Calculated properties

WC gives an Al-on-Mg substitution (Al_Mg) (11-fold site) in BaMg₆Ag₄ (space group P6̄m2, no. 187) (substituted fraction x = 1/18) a DOS near EF (about ±0.4 eV) of 0.516 states/eV per atom.
HSE predicts that a Ga-on-Ta substitution (Ga_Ta) in baddeleyite-type TaNO (substituted fraction x = 1/8) has a unit cell dimension a of 5.022 Å, a b of 4.922 Å, a unit cell dimension c of 5.244 Å, a mean distance between the dopant and its 7 nearest neighbours of 2.131 Å and a volume change per atom of 0.549 %.
TM gives the (010) surface of TlCNS (space group Pbcm) (6.7 Å film) an electron affinity (EA) of 3.45 eV.
DFT-LDA predicts that a Se-on-P substitution (Se_P) in ordered CdSiP₀.₅As₁.₅ (space group C2, no. 5) (substituted fraction x = 1/4) (remark: doubtful: it includes the strain energy of another functional's geometry) has an energy of substitution of 0.64 eV.
r²SCAN predicts that In substituting for Zn in Ba3Pd4Zn4 (space group I-42m) (1 in 12) has a unit cell dimension a of 8.044 Å, a unit cell dimension c of 8.044 Å, a mean distance between the dopant and its 4 nearest neighbours of 2.733 Å and a volume change per atom of 1.287 %.
HSE gives a Sn-on-Al substitution (Sn_Al) (site 6 of 7) in MoAl₄ (space group Cm, no. 8) (substituted fraction x = 1/24) an energy of substitution of 0.69 eV.
DFT-LDA predicts that Zr₂Co₂Sn (space group P4/mbm, no. 127) (remark: doubtful: it includes the strain energy of another functional's geometry) has an enthalpy of formation of -0.43 eV per atom.
DFT-LDA gives Ba2HfSe4 (space group P21/m) an enthalpy of formation of -1.70 eV per atom.
GGA-PBEsol gives a Ga-on-Si substitution (Ga_Si) (next to 6 Hf and 2 Si) in C49 HfSi₂ (space group Cmcm, no. 63) (with 12.5% gallium) a DOS near EF (about ±0.4 eV) of 0.183 states/eV per atom.
r²SCAN predicts that an AgGeSiP₃(0 1 0) slab (space group Cm, no. 8) (5.6 Å thin film) has a surface energy per unit area of 0.74 J/m².
GGA-PBEsol predicts that ordered CaPbTe₀.₅S₁.₅ (space group I4/mmm, no. 139) has an enthalpy of formation of -1.20 eV per atom.
PET-OMat-S (machine-learned potential) gives a neutral Ga vacancy defect (v_Ga) (site 2 of 2) in Ga₂NAs (space group Pmc2₁, no. 26) (32-site supercell, all Δμ = 0 relative to the elemental phases) an E_f of 2.39 eV.
EAM (force field) predicts that Ti₂Ni₂Al (space group P4/mbm, no. 127) has a bulk modulus B0 of 90 GPa.
HISS predicts that a MgZn₂N₂(112̄0) slab (space group P3̄m1, no. 164) (9.9 Å thin film) has an E_vac − E_VBM of 5.21 eV.
HSE gives CdHg2Zn3Te6 (space group P31m) an orientationally averaged effective hole mass (harmonic average) of 0.207 m_0 and an enthalpy of mixing ΔH_mix from the P3m1 end members CdZnTe₂ and HgZnTe₂ of -0.522 meV atom⁻¹.
r²SCAN gives an IrZn₈(1 0 0) slab (space group I4/mmm, no. 139) (16.3 Å thin film) a work function of 4.07 eV.
HSE gives a nanosheet of GeI₂ (space group R3̄m, no. 166) (number of layers: 1) an E_vac − E_VBM of 6.28 eV.
GGA-PBEsol gives a neutral Co vacancy (next to 6 Co, 2 Fe, 2 Mn and 2 Pt) in MnFe3Co3Pt (space group P4mm) (32-atom cell) (remark: not the ground state) a DOS near EF (about ±0.4 eV) of 1.256 states/eV per atom, a spin polarization P close to the Fermi level of -10.10 %, a total spin magnetic moment of the cell of 60.63 μB and a largest on-site spin moment of 3.095 μB.
SOGGA11 predicts that La₃Pt₄Ge₂Si₂ (space group Immm, no. 71) has a DOS near EF (about ±0.4 eV) of 0.643 states/eV per atom.
r²SCAN gives a Ge-on-Ga substitution (Ge_Ga) in Sr₃TaGa₂O₉ (space group P3̄m1, no. 164) (substituted fraction x = 1/4) a unit cell dimension a of 5.528 Å, a unit cell dimension c of 6.817 Å, a mean distance between the dopant and its 6 nearest neighbours of 1.902 Å and a volume change per atom of -1.325 %.
OFR2 gives a S-on-O substitution (S_O) (site 2 of 4) in LaVO₄ (space group P2₁/c, no. 14) (substituted fraction x = 1/16) (remark: doubtful: it includes the strain energy of another functional's geometry) an energy of substitution of 3.26 eV.
HSE06+D3(BJ) gives Hf₄Zr₂Ti₂AsS₁₅ (space group P1, no. 1) a calculated width of the largest electronic gap close to EF of 0.639 eV and a calculated energy gap between occupied and unoccupied states of 0.000 eV.
vdW-DF-cx predicts that a neutral In vacancy defect (v_In) (next to 12 Ag) in Ag₁₀In₃SnSb₂ (space group Pm, no. 6) (32-site supercell, all Δμ = 0 relative to the elemental phases) (remark: doubtful: it includes the strain energy of another functional's geometry) has an E_f of 0.75 eV.
HSE predicts that a Cd-on-Zn substitution (Cd_Zn) (site 6 of 8) in ordered ZnS₀.₆₂₅Te₀.₃₇₅ (space group P3m1, no. 156) (substituted fraction x = 1/32) has an energy of substitution of 0.23 eV.